DFT results

Calculations on a neutral C atom on Si's site in H-covered Si(001)-2×1 (2.36 nm² cell) with HSE06-D3(BJ)//r2SCAN+rVV10 (remark: r2SCAN+rVV10 missed its lab check) yield an energy of the atom in the outermost layer relative to the ninth layer of -1.01 eV, a second-layer (first subsurface layer) segregation energy, referenced to the ninth layer, negative if favourable of -0.51 eV, an E(layer 3, between dimer rows) − E(layer 9) of 0.44 eV, an E(layer 3, under a dimer row) − E(layer 9) of -0.62 eV, an E$_{seg}$, 9th → 4th layer, between dimer rows (negative if favorable) of 0.29 eV and an energy change on moving the atom from the ninth to the fourth layer, beneath a dimer row of -0.46 eV.
Calculations on a neutral P atom on Si's site in hydrogen-terminated Si(001)-2×1 surface, in-plane strain −1.5% (positive = tensile) (periodic surface cell, 2.29 nm²) with RPBE//r2SCAN+rVV10 (remark: r2SCAN+rVV10 missed its lab check) yield an energy of the atom in the outermost layer relative to the ninth layer of 0.24 eV, a second-layer (first subsurface layer) segregation energy, referenced to the ninth layer, negative if favourable of -0.01 eV, an E(layer 3, between dimer rows) − E(layer 9) of 0.25 eV, an E(layer 3, under a dimer row) − E(layer 9) of -0.10 eV, an E$_{seg}$, 9th → 4th layer, between dimer rows (negative if favorable) of 0.15 eV and an energy change on moving the atom from the ninth to the fourth layer, beneath a dimer row of -0.08 eV.